Simulation summary

tetragonal Ta₂RhPt (P4/mmm); DFT (r2SCAN); ratio of absorption cross-section to particle volume for a small sphere suspended in water at wavelengths of 400 to 700 nm: 12 μm²/μm³; ratio of absorption cross-section to particle volume for a small sphere suspended in water at wavelengths of 700 to 1350 nm: 5.7 μm²/μm³
monoclinic Y₄SbAs₂Te (P2/m); r2SCAN+rVV10; D(EF) with spin-orbit interaction: 0.24 per eV per atom
monoclinic La₄GaAsSe₂ (P2/m); r2SCAN+rVV10; reflectance at 450 nm: 29 %; reflectance at 550 nm: 28 %; reflectance at 633 nm: 27 %; reflectance at 650 nm: 29 %
rhombohedral RuPt₂Au (R-3m); DFT (r2SCAN); formation energy from the elements: 0.06 eV atom⁻¹